DFT results

r2SCAN predicts that the (11-20) surface of Rh4Co (R-3m) (6.6 Å film) has a specific surface energy of 2.4 J m⁻².
r2SCAN gives SrTeO$_{4}$ (010) (P2/c, #13) (6.0 Å film) a specific surface energy of 0.5 J m⁻².